Simulation summary

## Ca₅Ga₂Sb₆ (space group #55)
HSE06 results
theoretical E_gap: 0.37 eV
lab value: optical gap = 0.43 eV (Ca5Ga2As6 type, optical absorption)

## Fe₅Ga₃ (space group #65)
Meep, on r2SCAN results
wire-grid polarisation extinction ratio for 365 nm light: 24.6 dB
TM transmittance of the wire-grid polarizer at 365 nm: 65 %